DFT results

- Ag2CuPb [No. 31], in the Ag2CuSn lattice: GGA-PBEsol mean density of states in a window of roughly ±0.2 eV centred on E_F 0.265 states/eV per atom
- rhombohedral bismuth selenide [No. 166]: LDA (remark: doubtful: the gap is so narrow that the bands may be crossed or inverted) computed energy gap 0.02 eV; vs experiment: band gap 0.27 eV (tetradymite, 298 K)
- HfZrAs4 [Pmn21], +1.5% biaxial strain in the (100) plane: LDA distance from zirconium to the furthest atom in its first coordination sphere 2.976 Å, strain component in the direction normal to (100) -1.102 %
- CrZnSSe [No. 8]: GGA-PBE (remark: not the ground state) Cr-site bond length averaged over the 4 nearest neighbours 2.411 Å